DFT results

InGaZnO4 quenched into the amorphous state at 3 K ps⁻¹, O atom (bonded to 2 Ga and 1 Zn; 3.36 Å from the defect) at interstitial H (charge -1; as H on metal; nearest metals Zn at 1.8 Å, In at 2.0 Å, Zn at 2.1 Å, Ga at 3.1 Å and Ga at 3.4 Å) by HSE06 on r2SCAN geometries (remark: such values missed their lab check; a learned potential made the glass; usually not the lowest form at this charge; includes a lasting rearrangement of the glass) -> ¹⁷O quadrupole coupling constant (C_Q) 4.87 MHz